According to PBEsol, Br6 Lu1 Rb3 (#148) has a mean clamped-ion dielectric constant of 2.799, a directionally averaged long-wavelength refractive index of 1.673 and a refractive index difference n_e − n_o of 0.017.

At the TASK level, Be1 Cd2 Se3 (#9) shows a calculated VBM–CBM gap of 2.7 eV.